BEEF-vdW run on Cs2SnBr4I2 [No. 139] (remark: without LO-TO splitting) finished: top zone-centre optical mode = 179 cm-1